| formula | space group | method | result |
|---|---|---|---|
| CaLa2FeO6 | C2/m | r2SCAN+U | m_e*[001] 1.7 m_0; electron effective mass along [010] 2.0 m_0 |
| Al8Mn4Tm | I4/mmm | DFT (r2SCAN) | elastic shear modulus 84.7 GPa; Young modulus 197 GPa; transverse contraction ratio 0.16; ρ 5.05 g/cm3; K 97.5 GPa; universal elastic anisotropy (A_U) 0.10 |
| Ag3Pd2Ca3 | P-62m | DFT (r2SCAN) | real part of the dielectric constant at a wavelength of 633 nm -3.9; dielectric loss factor ε″ at 633 nm wavelength 11 |
| La3Ru | Pnma | DFT (r2SCAN) | ⟨V_Bader⟩(La) 31.0 Å³; ⟨V_Bader⟩(Ru) 31.5 Å³ |